Calculated properties

Within PBEsol, Ta4CuNi2 (space group Cmmm) is found to have a longitudinal speed of sound in a polycrystal of 5.025 km/s, a transverse speed of sound in a polycrystal of 2.777 km/s and an elastic Debye temperature of 377.7 K.
Within r2SCAN, Ga₂B₆N₅P₃ (space group P3m1, no. 156) is found to have a density of 4.005 g/cm³, a mean distance to the nearest neighbour of 1.717 Å, a lattice constant a of 2.975 Å, a lattice constant c of 19.87 Å and a mean distance from the Ga site to its first shell of neighbours of 1.885 Å.